Calculated properties

Crystal  Space group  Method  Result  experiment
shandite-type Pd₃Pb₂S₂  -  r2SCAN+rVV10  total magnetic moment per atom 0.00 μB per atom  -
Cd₂SbI  #33  DD-r2SCANH with spin-orbit coupling  excess of the smallest direct bandgap over the fundamental bandgap at the DD-r2SCANH level 0.00 eV  -
Ti₃Sn₄Ge₂F₂₄  #5  rev-vdW-DF2  calculated electronic band gap 3.00 eV  -
LiMg2In2Ga  Pmma  a learned potential, on a structure that the potential relaxed and DFT didn't  mean atomic volume of the structure optimised with a machine-learned potential and not with DFT 20.60 Å³ per atom; formation energy from a machine-learning potential on its own relaxed structure without DFT relaxation -0.147 eV/atom; machine-learned force field energy above the hull of competing phases (MLFF-optimised geometry, not optimised by DFT) 53 meV atom⁻¹  -
CsRbTe  #129  r2SCAN+rVV10  mean refractive index change per unit pressure 28.86 10⁻³ per GPa; largest stress-optical coefficient 16.9 per TPa; highest AO figure of merit for longitudinal acoustic waves 19 10⁻¹⁵ s³/kg; Brillouin figure (n⁷p²/ρv)_max 178 10⁻⁹ m² s/kg  -
BaCa₂PtAu₃  #44  PBEsol with the coupling to phonons  electronic heat capacity coefficient γel 9.86 mJ/(mol K²)  -
alphaII-vanadium oxyphosphate  -  r2SCAN+rVV10  enthalpy of formation -2.46 eV/atom  VO(PO4) (phase not stated): formation enthalpy = -1658.5 kJ/mol (298 K)
TlSbO₃  #227  r²SCAN  total magnetic moment per atom 0.00 μB per atom  -